tetragonal Zn$_4$SSe$_2$Te in No. 121 was studied in Stillinger-Weber (force field), where its B$_0$ equals 76 GPa.
Within DFT-PBEsol, Ag3NbS4 in I-43m (remark: doubtful: the cell is unstable against strain in DFT) is found to have a B$_0$ of 70 GPa.
cubic SrZrF$_6$ in No. 225 was studied in SevenNet-l3i5 (machine-learned potential), where its B$_0$ equals 48 GPa.
Within DFT-PBEsol, 4H-SiC (started as P63mc) is found to have a B$_0$ of 222 GPa. Measurements on it find a bulk modulus of 220 GPa (4H, 300 K, adiabatic, from measured elastic constants).
Within PET-OMAD-S (machine-learned potential), monoclinic AuAgSb$_4$ in No. 10 is found to have a B$_0$ of 72 GPa.
Within DFT-PBEsol, monoclinic Al$_3$BN$_2$Sb$_2$ in No. 8 is found to have a B$_0$ of 98 GPa.
Within DFT-PBEsol, tetragonal Hf$_2$RhCu in No. 123 is found to have a B$_0$ of 165 GPa.
Within SevenNet-l3i5 (machine-learned potential), Ni2PbO4 in Fd-3m is found to have a B$_0$ of 142 GPa.